First-principles data

[PBEsol] NbRuIrCo in Pmmm, +0.8% biaxial strain in the (001) plane: calculated band gap = 0.00 eV